First-principles data

Y2Pt (Pnma), Au substituting for Pt, 1 in 8 by vdW-DF3-opt1 → mean density of states in a window of roughly ±0.4 eV centred on EF 0.934 states/eV per atom
MoSnSe4 (Pmmn) by rev-vdW-DF2 → mean density of states in a window of roughly ±0.4 eV centred on EF 0.480 states/eV per atom
Nb9Te17Se (Cm) by SCAN+rVV10 → mean density of states in a window of roughly ±0.4 eV centred on EF 0.426 states/eV per atom
tetragonal Ag2CuAl (P4mm), substitutional tin on the aluminum site (Sn_Al), 1 in 8 by AM05 → mean density of states in a window of roughly ±0.4 eV centred on EF 0.252 states/eV per atom
orthorhombic MnCo5Ga6 (Immm), neutral manganese-on-cobalt antisite (Mn_Co) (site 1 of 3), 24-atom cell by GGA-PBEsol → mean density of states in a window of roughly ±0.4 eV centred on EF 0.620 states/eV per atom, spin polarisation near the Fermi level -28.13 %, net spin magnetization integrated over the cell 3.655 Bohr magnetons, max. atomic spin moment ms 1.795 Bohr magnetons
trigonal Co2BiO6 (P-31m) by GGA-PBEsol → mean density of states in a window of roughly ±0.4 eV centred on EF 0.648 states/eV per atom, spin polarisation near the Fermi level -35.31 %, max. atomic spin moment ms 0.534 Bohr magnetons
triclinic Ag7Al (P-1), neutral vacancy on the silver sublattice (V_Ag) (site 3 of 4), 24-atom cell by GGA-PBEsol → mean density of states in a window of roughly ±0.4 eV centred on EF 0.284 states/eV per atom
Sc4Co15NiAl4 (R3m) by HSE → mean density of states in a window of roughly ±0.4 eV centred on EF 0.331 states/eV per atom, spin polarisation near the Fermi level -1.84 %, max. atomic spin moment ms 1.990 Bohr magnetons
monoclinic CaIn2SnTe4 (P2/m) by GGA-PBEsol → mean density of states in a window of roughly ±0.4 eV centred on EF 0.436 states/eV per atom
LaNiBi (P63/mmc), P substituting for Bi, 1 in 12 by r²SCAN → mean density of states in a window of roughly ±0.4 eV centred on EF 0.485 states/eV per atom
Nb7Ru6B8 (P6/m), Ga substituting for B (6-fold site), 1 in 16 by OFR2 → mean density of states in a window of roughly ±0.4 eV centred on EF 0.441 states/eV per atom
D03-ordered Fe3Al by r²SCAN → mean density of states in a window of roughly ±0.4 eV centred on EF 0.760 states/eV per atom, spin polarisation near the Fermi level -54.98 %, max. atomic spin moment ms 2.652 Bohr magnetons; vs experiment: ordered moment 2.14 μB (for Fe, Fe I site)
orthorhombic Nb12Ta3Mo (Amm2) by r²SCAN → mean density of states in a window of roughly ±0.4 eV centred on EF 1.292 states/eV per atom, mixing energy relative to Nb3Mo and Nb3Ta in the I4/mmm structure -1.684 meV atom⁻¹
hexagonal Ti4AuSiN2 (P-6m2), neutral native gold interstitial (Au_i), 32-atom cell by r²SCAN → mean density of states in a window of roughly ±0.4 eV centred on EF 0.501 states/eV per atom
monoclinic Pt3Cu8 (C2/m), neutral carbon in an interstitial position (C_i), 33-atom cell by EV93 → mean density of states in a window of roughly ±0.4 eV centred on EF 0.369 states/eV per atom
tetragonal Pt8Sn (I4/mmm) by r²SCAN → mean density of states in a window of roughly ±0.4 eV centred on EF 0.893 states/eV per atom
trigonal CoAl11 (P-3m1), neutral boron in an interstitial position (B_i), 48-atom cell by LDA → mean density of states in a window of roughly ±0.4 eV centred on EF 0.490 states/eV per atom, max. atomic spin moment ms 0.000 Bohr magnetons
Ba6PdAg5 (C2/m), neutral Pd interstitial, 36-atom cell by r²SCAN → mean density of states in a window of roughly ±0.4 eV centred on EF 0.702 states/eV per atom
tetragonal RuAsO4 (I41md), neutral vacancy on the ruthenium sublattice (V_Ru), 24-atom cell by vdW-DF3-opt1 → mean density of states in a window of roughly ±0.4 eV centred on EF 0.381 states/eV per atom
tetragonal TaRuCu2 (I4/mmm), substitutional nickel on the ruthenium site (Ni_Ru), 1 in 9 by HISS → mean density of states in a window of roughly ±0.4 eV centred on EF 0.256 states/eV per atom
TiTa2NiSi4 (Pmm2) by r²SCAN (remark: doubtful: it relaxed to a cell whose proportions differ from the given one's by over 8%) → mean density of states in a window of roughly ±0.4 eV centred on EF 0.489 states/eV per atom
Pt2Si (P31m) by r2SCAN-L → mean density of states in a window of roughly ±0.4 eV centred on EF 0.192 states/eV per atom
cubic UV2 (Fd-3m) by PBEsol+SOC → mean density of states in a window of roughly ±0.4 eV centred on EF 1.800 states/eV per atom
VNi3Se4 (P-43m) by r²SCAN → mean density of states in a window of roughly ±0.4 eV centred on EF 0.850 states/eV per atom